Simulation summary

Compound, Space group, Functional, Absorption cross section per unit volume of a small sphere in water from 400 to 700 nm [μm²/μm³], Absorption cross section per unit volume of a small sphere in water from 700 to 1350 nm [μm²/μm³]
Ca3Pd7Ag2, #166, r²SCAN, 21, 4.4
Ba2AgGa7, #115, r²SCAN, 13, 5.6
LiNi4Cd, #216, r²SCAN, 19, 4.5
Zr2PtAl2, #127, r²SCAN, 13, 3.7
NpBi, Fm-3m, r²SCAN+rVV10, 11, 5.0
La2RhCu, #38, r²SCAN, 16, 6.1
Ti3NiC, #63, r²SCAN, 15, 4.6
Ca8PdAu2, #12, r²SCAN, 48, 7.8
ZrPd2Zn, #59, r²SCAN, 14, 5.8
V5W5Mo2, #12, r²SCAN, 11, 4.2
ScTa2Al4, I4/mmm, r²SCAN, 14, 5.2
ZrNbSn, #139, r²SCAN, 15, 4.9
TaNbAu2, #35, r²SCAN, 14, 4.7
ZrTi2Rh3, #123, r²SCAN, 12, 4.5
Tl4OTe, #11, r²SCAN+rVV10, 8.9, 1.6
Ta2FeB2, #71, r²SCAN, 14, 5.2
BaSrAu4, P6/mmm, r²SCAN, 22, 13
Ba3Rh4In4, #217, r²SCAN, 22, 7.2
Ag3Bi3SnSe8, #166, r²SCAN+rVV10, 6.0, 1.1
Ti4PdC2, #63, r²SCAN, 14, 6.2
LaAgIn2, #63, r²SCAN, 18, 6.4
Sc4Zn3In, R-3m, r²SCAN, 16, 4.6
LaRhCu4, #65, r²SCAN, 16, 4.1
Rh6CuZn, #12, r²SCAN, 8.3, 2.1
Y4AuZn3, #123, r²SCAN, 19, 7.2
BaMg2CoH8, #164, r²SCAN, 6.3, 29
Ca2CuGeSi2, Fmmm, r²SCAN, 10, 5.6
Ba2SrPd4Bi3, #115, r²SCAN+rVV10, 19, 7.3
L21 Co2FeSn, -, r²SCAN, 18, 6.5
TiVMo2, #216, r²SCAN, 10, 4.4
SrPd2Sn2, P21/m, r²SCAN, 37, 4.1
Ru2NbAl, P4/mmm, r²SCAN, 6.0, 2.6